Q: What does rev-vdW-DF2 give for an antiparallel bilayer of MoGe2N4 sliding from AbBcBbA BaAcAaB to AbBcBbA CbBaBbC stacking (sites lettered from the bottom, anions in capitals) (remark: not checked against measurements; this method probably binds layers somewhat too strongly)?
A: The interlayer binding energy (in AbBcBbA BaAcAaB stacking) is 23.31 meV/Å², the sliding barrier (out of AbBcBbA BaAcAaB stacking) is 40.28 meV per unit cell, the sliding barrier per area (out of AbBcBbA BaAcAaB stacking) is 5.133 meV/Å² and the sliding barrier (out of AbBcBbA CbBaBbC stacking) is 1.36 meV per unit cell.

Q: What does rev-vdW-DF2 give for a bilayer of GaSe-type In2SeTe (Se-In-In-Te from the bottom) sliding from AbbA BaaB to AbbA CbbC stacking (sites lettered from the bottom, anions in capitals) (remark: not checked against measurements; sensitive to the choice of valence shells)?
A: The interlayer binding energy (in AbbA CbbC stacking) is 16.35 meV/Å², the sliding barrier out of AbbA CbbC stacking is 28.97 meV per unit cell, the sliding barrier per area (out of AbbA CbbC stacking) is 1.912 meV/Å², the energy barrier to sliding out of AbbA BaaB stacking is 16.36 meV per unit cell and the peak interlayer shear stress (out of AbbA CbbC stacking) is 389 MPa.